First-principles data

compound & space group & case & functional & average volume per atom [Å³ per atom] \\
\hline
intermetallic FeRhGa2 & I4/mmm & - & DFT (r2SCAN) & 13.3 \\
LaBi3O6 (lanthanum bismuth oxide) & P6/m & - & r2SCAN+rVV10 & 18.2 \\
Mg3Pd3Bi4 & R3m & no spin & r2SCAN+rVV10 & 23.6 \\
Mn2Fe8O25P5 & C2/c & - & r2SCAN+U & 11.3 \\
FeIr2Cu & R-3m & - & DFT (r2SCAN) & 13.2 \\
TaHf4BC4 & I4/m & - & DFT (r2SCAN) & 12.4 \\
Ga3In2Cu3P2S6 & I-42m & - & r2SCAN+rVV10 & 20.1 \\
In2AlN2 (indium aluminum nitride) & P21 & no spin & DFT (r2SCAN) & 16.2 \\
CaLaThB3N6 & P-1 & - & r2SCAN+rVV10 & 12.1 \\
Ta3N2 & P63/mmc & - & DFT (r2SCAN) & 12.2 \\
ScSi2O6 & P2/c & - & DFT (r2SCAN) & 13.2 \\
GeAs2S5 & P2/c & - & r2SCAN+rVV10 & 24.0 \\
CoGaTaS5 (cobalt gallium tantalum sulfide) & P3m1 & - & r2SCAN+rVV10 & 17.7 \\
HfAs (hafnium arsenide) & Fm-3m & no spin & r2SCAN+rVV10 & 19.5 \\
Sc2TiSi (scandium titanium silicide) & P42/n & - & DFT (r2SCAN) & 19.6 \\
Co2NbTe6 (cobalt niobium telluride) & C2/m & - & r2SCAN+rVV10 & 25.2 \\